At the r2SCAN with HSE06 band edges level, Y on La's site in cubic La2O3 in Ia-3 (site 8a at 0 0 0, in the growth that favours it most) shows a defect formation energy at the valence band maximum (q = +2) of -0.62 eV.
According to DFT (r2SCAN), La6SiN4 in Cmcm, #63 has an atomic volume of 21.6 A^3/atom.
At the hybrid DFT (HSE06) level, a Ni-on-Si substitution (Ni_Si) in amorphous O0.4545Hf0.1818Si0.1818N0.1818 (arithmetic mean over sites) (remark: this method missed its lab check in oxides; a learned potential made the glass) shows a vertical trap level above the valence band edge for q = -1 → 0 of 0.18 eV and an Ec − E_vert(-1→0) of 4.17 eV.
At the r2SCAN+U level, La2MgMnO6 in R-3, #148 (temp. 600 K) shows a frequency at 50% cumulative lattice thermal conductivity for 100 nm grains of 119 cm⁻¹ and a frequency at 90% cumulative lattice thermal conductivity for 100 nm grains of 446 cm⁻¹.
At the DFT (r2SCAN) level, LuP3O9 in Cc shows a square root of the per-axis mean-square displacement (MSD) of Lu at 298 K of 0.084 Å, a square root of the per-axis mean-square displacement (MSD) of P at 298 K of 0.087 Å and a square root of the per-axis mean-square displacement (MSD) of O at 298 K of 0.123 Å.
At the r2SCAN + spin-orbit coupling level, MnCoAl2 in P4/mmm, #123 shows a magnetic anisotropy energy density of 0.49 MJ/m³, an anisotropy energy E_ani of 0.15 meV per magnetic atom, a magnetocrystalline anisotropy field μ₀H_A of 2.0 T, a magnetic hardness parameter κ of 1.30 and an upper bound on (BH)_max of 72 kJ/m³.
At the hybrid DFT (HSE06) level, a Se-on-W antisite (Se_W) in W3Te2Se4 in P-6m2, #187 (position 1a, x/a = 0, y/b = 0, z/c = 0) (remark: further charges may be stable) shows a (+2/+1) charge transition level above the VBM of 0.15 eV, a (+2/+1) charge transition level below the CBM of 0.94 eV, a (+1/0) charge transition level above the VBM of 0.46 eV, a (+1/0) charge transition level below the CBM of 0.63 eV, a (0/-2) charge transition level above the VBM of 0.98 eV and a (0/-2) charge transition level below the CBM of 0.10 eV.
According to r2SCAN+rVV10, a film of tantalum nitride (10-10) (P-62m) on cubic potassium manganese fluoride (111) has a smallest cross-interface atomic separation of 2.16 Å and an interface dipole potential step ΔV of 0.43 eV.
According to r2SCAN+rVV10 shifted to the HSE06 gap, Cs3Sr2NpSe6 in C2/m, #12 has a long-wavelength index of refraction of 2.28, an electronic contribution to the dielectric constant of 5.19, a n at 589 nm of 2.69, a birefringence Δn at long wavelengths of 0.074, an optical anisotropy Δn (589 nm) of 0.582 and a direct absorption onset at α = 1 μm⁻¹ of 1.79 eV.
At the hybrid DFT (HSE06) level, an interstitial Ag atom (Ag_i) in amorphous O0.6364La0.1818Si0.1818 (remark: this method failed its lab check; a learned potential made the glass) shows a σ of ε(+2/+1) − E_VBM over sites of 0.18 eV, a σ of ε(+1/0) − E_VBM over sites of 0.19 eV, a σ of ε(0/-1) − E_VBM over sites of 0.32 eV and a σ of ε(+1/-1) − E_VBM over sites of 0.19 eV.
At the r2SCAN + spin-orbit coupling level, MnPt5Au2 in I4/mmm shows a magnetic anisotropy energy density of 3.25 MJ/m³, an anisotropy energy E_ani of 2.5 meV per magnetic atom and a magnetocrystalline anisotropy field μ₀H_A of 16 T.
According to r2SCAN with HSE06 band edges, a Nb-on-Zr substitution (Nb_Zr) in Ca2HfZrO6 in P21/c, #14 (in the growth environment that most promotes this defect) (remark: further charges may be stable) has a formation energy with the Fermi level at midgap of -0.95 eV.